1. Pd2AsTe (space group P-6m2, no. 187): r2SCAN phonon-limited in-plane resistivity ρab at 300 K 39.95 micro-ohm cm, ρph(300 K) along c 33.88 micro-ohm cm, electron-phonon mass enhancement parameter λ 1.046, electron mean free path (EMFP) at 300 K 3.375 nm
2. ordered Ge0.75Sn0.25O2 (space group Cmmm, no. 65): PET-OMat-S (machine-learned potential) lattice thermal conductivity at 300 K, averaged over x, y and z 20.57 W/(m K), average lattice thermal conductivity of the isotopically pure crystal at 300 K 21.35 W/(m K)